Computed values

gas-phase electron-impact dissociative ionization e + SnBr4 → SnBr3⁺ + Br + 2e
functional: CCSD(T)//ωB97X-D3(BJ)
remark: not checked against measurements
thermodynamic energy threshold E_thr at 0 K: 11.19 eV

the gas-phase dissociative ionization e⁻ + Fe(OH) → Fe⁺ + OH + 2 e⁻
functional: CCSD(T)//ωB97X-D3(BJ)
remark: not checked against measurements; a ground state's spin is unsure
thermodynamic energy threshold E_thr at 0 K: 11.34 eV

the gas-phase dissociative ionization e⁻ + SnH2(SiH3) → SnH(SiH3)⁺ (rearranged) + H + 2 e⁻
functional: ωB97M-V//ωB97X-D3(BJ)
remark: not checked against measurements
thermodynamic energy threshold E_thr at 0 K: 9.48 eV

As(OH) + O⁺ + 2e⁻ channel in the electron ionization of gas-phase AsO(OH)
functional: CCSD(T)//ωB97X-D3(BJ)
remark: not checked against measurements
thermodynamic energy threshold E_thr at 0 K: 19.15 eV

dissociative electron capture by gaseous IrFCl to give IrCl⁻ and atomic fluorine
functional: PBE0-D3(BJ)//ωB97X-D3(BJ)
remark: not checked against measurements; a ground state's spin is unsure
thermodynamic energy threshold E_thr at 0 K: 2.76 eV

NH2⁻ + SnH2 fragmentation channel in DEA to gaseous SnH2(NH2)
functional: CCSD(T)//ωB97X-D3(BJ)
remark: not checked against measurements
thermodynamic energy threshold E_thr at 0 K: 1.33 eV

dissociative attachment process e + AsH2Br → Br⁻ + AsH2 in the gas phase
functional: B2GP-PLYP-D3(BJ)//ωB97X-D3(BJ)
remark: not checked against measurements
thermodynamic energy threshold E_thr at 0 K: -0.67 eV

process MoH2Cl4(g) + e⁻ → MoH2Cl3⁺(g, rearranged) + Cl(g) + 2e⁻
functional: PBE0-D3(BJ)//ωB97X-D3(BJ)
remark: not checked against measurements; the neutral has a lower form
thermodynamic energy threshold E_thr at 0 K: 10.27 eV

gas-phase dissociative ionization e⁻ + Ru(EtCp)Et → RuEt⁺ (rearranged) + EtCp + 2 e⁻
functional: ωB97M-V//ωB97X-D3(BJ)
remark: not checked against measurements
thermodynamic energy threshold E_thr at 0 K: 10.79 eV

NH2⁻ + InF2 fragmentation channel in DEA to gaseous InF2(NH2)
functional: PBE0-D3(BJ)//ωB97X-D3(BJ)
remark: not checked against measurements
thermodynamic energy threshold E_thr at 0 K: 2.21 eV

gas-phase dissociative electron attachment e⁻ + Fe(CO)4(NCMe) → Fe(CO)3(NCMe)⁻ + CO, NCMe: acetonitrile
functional: r2SCAN-D4//ωB97X-D3(BJ)
remark: not checked against measurements; the double hybrid and the other functionals disagree
thermodynamic energy threshold E_thr at 0 K: 0.10 eV

AlBr + F⁺ + 2e⁻ channel in the electron ionization of gas-phase AlFBr
functional: CCSD(T)//ωB97X-D3(BJ)
remark: not checked against measurements
thermodynamic energy threshold E_thr at 0 K: 21.98 eV

gas-phase dissociative ionization e⁻ + Ta(NtBu)F → Ta(NtBu)⁺ + F + 2 e⁻
functional: r2SCAN-D4//ωB97X-D3(BJ)
remark: not checked against measurements; a ground state's spin is unsure
thermodynamic energy threshold E_thr at 0 K: 13.03 eV

gas-phase ion-pair formation e⁻ + Hf(NMe2)3(OEt) → Hf(NMe2)2(OEt)⁺ + NMe2⁻ + e⁻
functional: ωB97M-V//ωB97X-D3(BJ)
remark: not checked against measurements
thermodynamic energy threshold E_thr at 0 K: 9.04 eV

electron-impact ion-pair formation from gas-phase AlH2(NH3) producing AlH2⁻ and NH3⁺
functional: CCSD(T)//ωB97X-D3(BJ)
remark: not checked against measurements
thermodynamic energy threshold E_thr at 0 K: 10.01 eV

gas-phase electron-impact dissociative ionization e + PtCl4 → PtCl3⁺ + Cl + 2e
functional: r2SCAN-D4//ωB97X-D3(BJ)
remark: not checked against measurements
thermodynamic energy threshold E_thr at 0 K: 11.90 eV